Formula, Space group, System, Functional, Result
Si3NbO8, Cmmm, -, WC, volume 8.8 Å³/atom
AlW3, No. 71, -, r2SCAN meta-GGA, volume 15.6 Å³/atom
Ca2Ni4AgP3, P-4m2, -, PET-OMat-S (machine-learned potential), lowest optical phonon at the zone centre (negative if imaginary) 55.67 cm⁻¹
BeZnSeTe, Pmm2, -3% biaxial strain in the (010) plane, r2SCAN meta-GGA, volume 21.7 Å³/atom